Q: What does GFN1-xTB (tight binding) give for YInGa₄N₆ (space group Cm)?
A: The bulk modulus B0 is 93 GPa.

In experiments on Si0.5Ge0.5 (alloy, amorphous), the optical gap is 1.45 eV (film, hydrogenated a-Si,Ge:H, about 50 at.% Ge, glow discharge, Tauc plot).
Q: What does WC give for SiGe (space group P3m1)?
A: The theoretical E_gap is 0.5 eV.

Task: estimate the PBEsol result for ScNbO4 (space group P-4m2).
Answer: heat of formation -3.1 eV atom⁻¹

Q: What does GLLB-SC give for Hf₃TiS₈ (space group I4̄2m) (at 9 GPa)?
A: The theoretical minimum direct band gap is 1.312 eV.